Calculated properties

Crystal & Symmetry & Functional & Result \\
\hline
PtAg4 & R-3m & r2SCAN meta-GGA & occupation n_5d per Pt atom 9.1; band center ε_5d − EF of occupied Pt states -2.76 eV; occupation n_4d per Ag atom 9.9; band center ε_4d − EF of occupied Ag states -4.74 eV \\
PtCoMo2 & #25 & r2SCAN meta-GGA & occupation n_4d per Mo atom 5.3; band center ε_4d − EF of occupied Mo states -2.72 eV; occupation n_3d per Co atom 7.7; band center ε_3d − EF of occupied Co states -2.32 eV; occupation n_5d per Pt atom 8.7; band center ε_5d − EF of occupied Pt states -4.65 eV \\
AgYSrCl6 & #163 & r2SCAN+rVV10 & occupation n_4d per Ag atom 9.9; mean energy of the filled silver 4d states measured from the valence band edge -1.36 eV; occupation n_4d per Y atom 1.6; occupation n_3p per Cl atom 5.6; mean energy of the filled chlorine 3p states measured from the valence band edge -2.49 eV \\
CdAl2Te3Se & P1 & r2SCAN+rVV10 & occupation n_4d per Cd atom 10; mean energy of the filled cadmium 4d states measured from the valence band edge -8.14 eV; occupation n_3p per Al atom 1.8; occupation n_5s per Te atom 1.7; mean energy of the filled tellurium 5s states measured from the valence band edge -10.58 eV; occupation n_5p per Te atom 4.6 \\
C11H17NO6 & #4 & r2SCAN+rVV10 & occupation n_2p per C atom 2.6; mean energy of the filled carbon 2p states measured from the valence band edge -4.71 eV; occupation n_1s per H atom 0.7; mean energy of the filled hydrogen 1s states measured from the valence band edge -4.60 eV; occupation n_2p per O atom 4.4; mean energy of the filled oxygen 2p states measured from the valence band edge -3.36 eV \\
CrN3H9Br3 & #2 & r2SCAN+U+rVV10 & occupation n_4p per Br atom 5.5; mean energy of the filled bromine 4p states measured from the valence band edge -1.31 eV \\
SnBi3Sb4 & Amm2 & r2SCAN+rVV10 & occupation n_6p per Bi atom 2.9; band center ε_6p − EF of occupied Bi states -3.07 eV; occupation n_5s per Sb atom 1.7; band center ε_5s − EF of occupied Sb states -8.97 eV; occupation n_5p per Sb atom 3.3; band center ε_5p − EF of occupied Sb states -2.59 eV \\
C8H12N2O6 & #14 & r2SCAN+rVV10 & occupation n_2p per C atom 2.5; mean energy of the filled carbon 2p states measured from the valence band edge -4.88 eV; occupation n_1s per H atom 0.5; mean energy of the filled hydrogen 1s states measured from the valence band edge -5.61 eV; occupation n_2p per O atom 4.8; mean energy of the filled oxygen 2p states measured from the valence band edge -3.64 eV \\